Calculated properties

When K2SeO4 (Pnma) is measured, the formation enthalpy is -1110 kJ/mol (298 K). With PBEsol, we obtain for K2SeO4 (dipotassium selenate) in I4/mmm, tetragonal a ΔH_f of -1.08 eV atom⁻¹.
Calculations on InBNP in Pmc21, orthorhombic with RPA@r²SCAN yield a ΔH_f of -0.12 eV atom⁻¹.